Sulfur substituting for nitrogen adjacent to carbon substituting for boron in cubic BN (charge +1, spin 1/2, about C3v symmetry, nucleus: B with 4 N at 1.54 to 1.56 Å, 2.28 Å from the atom with the most spin, mean of 3 alike) was studied in r²SCAN on HSE06 geometries, where its quadrupole coupling eQVzz/h of ¹¹B equals 0.39 MHz and its net spin on the atom (in its Voronoi cell) equals 0.014 electrons.